We ran r2SCAN on HSE06 geometries on Sc(Sn) in rutile O₂Sn (P4₂/mnm, No. 136) (charge 0, spin 1/2, about Cs symmetry, nucleus: Sn with 6 O at 2.06 to 2.08 Å, 4.8 Å from the atom with the most spin, mean of 2 alike) (remark: the isotropic part lacks core polarization) and found that its isotropic ¹¹⁹Sn hyperfine coupling constant A_iso is 26.0 MHz and its axial component b of the tin-119 hyperfine tensor (A∥ = A_iso + 2b) is -0.34 MHz.
We ran r2SCAN on HSE06 geometries on the Sn(Hf)–Oᵢ center in monoclinic HfO₂ (P2₁/c, No. 14) (charge -1, spin 1/2, about C1 symmetry, nucleus: Sn with 7 O at 2.03 to 2.29 Å, part of the defect, 3.62 Å from the atom with the most spin) (remark: this charge is never the stable one; the isotropic part lacks core polarization) and found that its isotropic ¹¹⁹Sn hyperfine coupling constant A_iso is 0.45 MHz and its axial component b of the tin-119 hyperfine tensor (A∥ = A_iso + 2b) is -0.54 MHz.